DFT results

| Crystal | Symmetry | Theory | Formation energy [eV per atom] |
|---|---|---|---|
| hexagonal Zr2CSb2 | P63/mmc | r2SCAN | -0.7 |